Computed values

Nb2VO4 (#60) was studied in r²SCAN+U, where its magnetic moment per atom equals 0.00 μB per atom.
Within r²SCAN, Ti11Ni9Pt4 (#15) is found to have a crystallographic density D_x of 9.17 g/cm^3, an energy above the lowest-energy combination of other phases of 7 meV per atom, an energy of cohesion of 5.47 eV per atom and a DOS at the Fermi level of 0.65 per eV per atom.
Within r²SCAN+rVV10, Ti2SiS5 (#2) is found to have a volume of 18.4 A^3/atom.
Within r²SCAN, Li2Mn2GaTe5 (P21) is found to have a formation energy of -0.65 eV per atom.
In the lab, CuSe (α, P63/mmc) shows a formation enthalpy of -39.5 kJ/mol, or -0.205 eV/atom (298.15 K, direct synthesis calorimetry). CuSe (#129) (spin-paired calculation) was studied in r²SCAN+rVV10, where its formation energy equals -0.12 eV per atom.
Within r²SCAN, Co2Ga3 (#139) is found to have an elastic shear modulus of 65 GPa and a Young modulus of 167 GPa.
Ti6Ge (#11) was studied in r²SCAN, where its highest magnetic moment on any atom equals 0.76 μB, its J_s equals 0.00 T and its absolute value of the spin polarization at E_F equals 0.00 %.
Within r²SCAN, FePd6 (#12) is found to have a magnetic moment per atom of 0.77 μB per atom.
Within r²SCAN, LiCo5Mn6Si12N24 (#1) is found to have an elastic shear modulus of 94 GPa and a Young modulus of 244 GPa.
VAu5BeSb3 (#6) was studied in r²SCAN+rVV10, where its crystallographic density D_x equals 11.87 g/cm^3, its energy above the lowest-energy combination of other phases equals 128 meV per atom, its energy of cohesion equals 3.61 eV per atom and its DOS at the Fermi level equals 0.35 per eV per atom.
Within r²SCAN+rVV10, Cs3Sc3Ti2S10(51-3) surface (#8) is found to have a specific surface energy of 0.40 J/m².
K3Si3N5 (#2) was studied in GW (G0W0@r²SCAN), where its theoretical E_gap equals 4.43 eV.
γ′-V2O5(001) surface was studied in r²SCAN, where its specific surface energy equals 0.33 J/m².
Ca6NbO8 (#225) was studied in r²SCAN, where its elastic shear modulus equals 72 GPa and its Young modulus equals 177 GPa.
Within r²SCAN+U, Ti2GeO5 (#29) is found to have a crystallographic density D_x of 4.36 g/cm^3 and an energy above the lowest-energy combination of other phases of 40 meV per atom.
FeSnSe3 (#2) was studied in r²SCAN+rVV10, where its crystallographic density D_x equals 5.90 g/cm^3, its energy above the lowest-energy combination of other phases equals 98 meV per atom and its energy of cohesion equals 3.63 eV per atom.